Calculated properties

With LAK on r2SCAN geometries, we obtain for Pmc2₁ MgZnO₂ with an Al-for-Mg substitution level of 3.12% (6.6×10²⁰ cm⁻³) (chemically ordered alloy, periodic neutral impurities, r2SCAN lattice of the undoped host, spin-orbit coupling neglected) (remark: not checked against measurements) a folding-corrected band slope dE/dk at the Fermi surface relative to the undoped band's of 1, an unfolded spectral weight at the Fermi level of 99 %, an Al contribution to the band at the Fermi level of 0.7 % and a site-projected band weight at the Fermi surface (replaced atom, before doping) of 0.3 %.
Calculations on beryllium-doped silicon (Fd-3m) with a substitutional dopant concentration of 7.7×10²⁰ cm⁻³ (1.56 at.%) (periodically repeated neutral dopants, lattice constants fixed at the undoped r2SCAN values, no SOC) with TASK on r2SCAN geometries (remark: not checked against measurements) yield a folding-corrected band slope dE/dk at the Fermi surface relative to the undoped band's of 0.96, an unfolded spectral weight at the Fermi level of 72 %, a Be contribution to the band at the Fermi level of 7.4 % and a site-projected band weight at the Fermi surface (replaced atom, before doping) of 1.6 %.
Calculations on Mg-doped 3C-SiC (F-43m) with 3.12% of the C sites substituted (1.5×10²¹ cm⁻³) (neutral dopants in a periodic supercell, lattice constants fixed at the undoped r2SCAN values, 3m site symmetry, without SOC) with TASK on r2SCAN geometries (remark: not checked against measurements; another form is close in energy, and other methods may prefer it) yield an unfolded valence-band group velocity relative to the undoped host at the one-hole-per-dopant Fermi level of 0.93, a spectral weight retained by the unfolded valence band at the level one hole per dopant would reach of 72 %, a Mg-projected weight of the valence band at the energy reached by one hole per dopant of 0.2 % and a pre-doping valence-band weight on the substituted host atom at the energy reached by one hole per dopant of 2.3 %.
With LAK on r2SCAN geometries, we obtain for rutile GeO₂ (P42/mnm) with Ti at 6.25% of the Ge positions and a dopant density of 2.2 × 10²¹ /cm³ (periodically repeated neutral dopants, lattice constants fixed at the undoped r2SCAN values, no SOC) (remark: not checked against measurements) a v_doped/v_undoped (conduction band velocity, supercell folding corrected, at the filling level for one electron per dopant) of 0.99, a retained spectral weight (unfolded conduction band, at the level for 1 electron/dopant) of 89 %, a titanium admixture in the conduction band at the level reached if each dopant gave one electron of 2.6 % and a contribution of the replaced host atom to the conduction band before doping, at the Fermi level for one electron per dopant of 3.4 %.
Calculations on rutile GeO2 (P42/mnm) with Mo on 4.17% of the Ge sites (1.5×10²¹ cm⁻³) (periodic array of neutral dopants, at the undoped r2SCAN lattice, no spin-orbit coupling) with r2SCAN (remark: not checked against measurements) yield a v_doped/v_undoped (conduction band velocity, supercell folding corrected, at the filling level for one electron per dopant) of 0.93, a retained spectral weight (unfolded conduction band, at the level for 1 electron/dopant) of 91 %, a molybdenum admixture in the conduction band at the level reached if each dopant gave one electron of 2.9 % and a contribution of the replaced host atom to the conduction band before doping, at the Fermi level for one electron per dopant of 2.3 %.
Calculations on SiGe (space group F-43m) doped with 3.7×10²⁰ cm⁻³ Zn occupying 1.56% of the Ge sublattice (chemically ordered alloy, periodic neutral impurities, r2SCAN lattice of the undoped host, spin-orbit coupling neglected) with r2SCAN (remark: not checked against measurements; the mass is rough, as the band is strongly mixed) yield a folding-corrected band slope dE/dk at the Fermi surface relative to the undoped band's of 0.90.
With LAK on r2SCAN geometries, we obtain for AlAs (F-43m) with Zn on 6.25% of the Al sites (1.4×10²¹ cm⁻³) (periodic array of neutral dopants, at the undoped r2SCAN lattice, no spin-orbit coupling) (remark: not checked against measurements) a folding-corrected band slope dE/dk at the Fermi surface relative to the undoped band's of 1.01, an unfolded spectral weight at the Fermi level of 74 %, a Zn contribution to the band at the Fermi level of 6.8 % and a site-projected band weight at the Fermi surface (replaced atom, before doping) of 1.2 %.
With LAK on r2SCAN geometries, we obtain for Pmc2₁ MgZnO₂ with an Nb-for-Zn substitution level of 3.12% (6.6×10²⁰ cm⁻³) (chemically ordered alloy, periodic neutral impurities, r2SCAN lattice of the undoped host, spin-orbit coupling neglected) (remark: not checked against measurements) a folding-corrected band slope dE/dk at the Fermi surface relative to the undoped band's of 0.98, an unfolded spectral weight at the Fermi level of 97 %, a Nb contribution to the band at the Fermi level of 1.3 % and a site-projected band weight at the Fermi surface (replaced atom, before doping) of 1.0 %.
With HSE06 on r2SCAN geometries, we obtain for N-site-doped GaN (P63mc, [Cl]/([Cl]+[N]) = 6.25%, N_Cl = 2.7×10²¹ cm⁻³) (periodically repeated neutral dopants, lattice constants fixed at the undoped r2SCAN values, no SOC) (remark: not checked against measurements; the structure may be peculiar to so small a cell) a v_doped/v_undoped (conduction band velocity, supercell folding corrected, at the filling level for one electron per dopant) of 0.96, a retained spectral weight (unfolded conduction band, at the level for 1 electron/dopant) of 81 %, a chlorine admixture in the conduction band at the level reached if each dopant gave one electron of 3.7 % and a contribution of the replaced host atom to the conduction band before doping, at the Fermi level for one electron per dopant of 4.1 %.
With r2SCAN, we obtain for β-Ga2O3 (C2/m) with V on 8.33% of the Ga sites (3.2×10²¹ cm⁻³) (periodic array of neutral dopants, site beside 6 O, at the undoped r2SCAN lattice, no spin-orbit coupling) (remark: not checked against measurements) a v_doped/v_undoped (conduction band velocity, supercell folding corrected, at the filling level for one electron per dopant) of 0.82, a retained spectral weight (unfolded conduction band, at the level for 1 electron/dopant) of 80 %, a vanadium admixture in the conduction band at the level reached if each dopant gave one electron of 12 % and a contribution of the replaced host atom to the conduction band before doping, at the Fermi level for one electron per dopant of 4.0 %.
Calculations on anatase TiO₂ (I41/amd) containing 4.6×10²⁰ cm⁻³ substitutional F on O sites (0.781% site fraction) (periodically repeated neutral dopants, lattice constants fixed at the undoped r2SCAN values, no SOC) with r2SCAN (remark: not checked against measurements) yield a folding-corrected band slope dE/dk at the Fermi surface relative to the undoped band's of 0.98, an unfolded spectral weight at the Fermi level of 99 %, a F contribution to the band at the Fermi level of 0.0 % and a site-projected band weight at the Fermi surface (replaced atom, before doping) of 0.0 %.
With HSE06 on r2SCAN+rVV10 geometries, we obtain for 2H-MoSe₂ (P63/mmc) with 6.25% of the Se atoms replaced by O (2.0×10²¹ cm⁻³) (bulk layered material, ordered neutral dopants, lattice constants fixed at pristine r2SCAN+rVV10 values, SOC neglected) (remark: not checked against measurements) a v_doped/v_undoped (conduction band velocity, supercell folding corrected, at the filling level for one electron per dopant) of 0.85, a retained spectral weight (unfolded conduction band, at the level for 1 electron/dopant) of 86 %, an oxygen admixture in the conduction band at the level reached if each dopant gave one electron of 1.0 % and a contribution of the replaced host atom to the conduction band before doping, at the Fermi level for one electron per dopant of 1.1 %.